{"compound": "Hf1 Pt3 Se8", "space_group": "P2/m, #10", "system": "2D sheet, 1L", "method": "PBE+D3(BJ)", "formation energy per atom [eV atom⁻¹]": -0.45}
{"compound": "Al2 As1 In1 P2", "space_group": "P3m1, #156", "system": "(11-20) slab, 8.0 Å slab", "method": "GGA-PBEsol", "electron affinity (EA) [eV]": 4.25}
{"compound": "Hf1 Se2", "space_group": "P2_1/c, #14", "system": "(001) slab, 16.2 Å slab", "method": "GGA-PBE", "electron affinity (EA) [eV]": 4.43}
{"compound": "ordered Ge0.75Si0.25", "space_group": "R3m, #160", "system": "Sb substituting for Ge (next to 4 Ge), 1 in every 21 substituted", "method": "WC", "calculated largest eigenvalue gap in the neighborhood of the Fermi level [eV]": 0.287, "calculated HOMO-LUMO energy gap ΔE_HL [eV]": 0.000}